First-principles data

Within harmonic transition-state theory on r2SCAN+rVV10//rev-vdW-DF2, the reaction Ru(PhEt)(chd)* → Ru(cyclo[CH2CHCHCHCHCH])(PhEt)* + H* on Ru(10-15) precovered with 5.9 CO per nm² (1.69 nm² cell, PhEt: ethylbenzene, chd: 1,3-cyclohexadiene) (remark: the same calculation in rev-vdW-DF2 missed its lab check on clean surfaces' barriers; a bond is so stretched that an adsorbate may be little more than its pieces; an adsorbate's ring lies on the surface, and has nearly left its metal; may be too fast, as any rise to the separated fragments isn't counted) is found to have a log10 k_fwd (s⁻¹) at 200 °C of 9.5, a log10 k_fwd (s⁻¹) at 300 °C of 10.0 and a log10 k_fwd (s⁻¹) at 400 °C of 10.4.
the reaction Rh(hfac)(CO)2* → Rh(CO)2* + hfac* on Rh(111) precovered with 11.4 Al per nm² (1.57 nm² cell, hfac: hexafluoroacetylacetonate) was studied in harmonic transition-state theory on RPBE//rev-vdW-DF2 (remark: the surface itself rearranges; it may split as it lands; the layer has a lower arrangement that the search missed; the search may have missed a lower arrangement of the layer; may be too fast, as any rise to the separated fragments isn't counted), where its log10 k_fwd (s⁻¹) at 200 °C equals 8.9, its log10 k_fwd (s⁻¹) at 300 °C equals 9.6 and its log10 k_fwd (s⁻¹) at 400 °C equals 10.2.
Within harmonic transition-state theory on optB88-vdW//rev-vdW-DF2, the reaction CHCCCHCO* → CHCCCH* + CO* on Ir(100) (remark: the same calculation in rev-vdW-DF2 missed its lab check on barriers) is found to have a log10 k_fwd (s⁻¹) at 200 °C of 9.4, a log10 k_fwd (s⁻¹) at 300 °C of 10.1, a log10 k_fwd (s⁻¹) at 400 °C of 10.6 and a log10 k_b (s⁻¹ per site, unit coverages) at 300 °C of -1.6.
Within harmonic transition-state theory on rev-vdW-DF2, the reaction Mo(Cp)* + O* → Mo* + cyclo[CH(O)CHCHCHCH]* on Mo(110) (remark: this method missed its lab check on barriers; an adsorbate's ring lies on the surface, and has nearly left its metal; the saddle has no imaginary mode on a rigid slab; the saddle is only one stage's, and another may be higher; a lower path, on which other bonds change too, may exist; the barrier may be far too high, as the path may not begin at the reactant's lowest pose; DFT didn't follow the whole path) is found to have a log10(k_f/s⁻¹) at 200 °C, per site at unit coverages of -12.5, a log10(k_f/s⁻¹) at 300 °C, per site at unit coverages of -8.2 and a log10(k_f/s⁻¹) at 400 °C, per site at unit coverages of -5.2.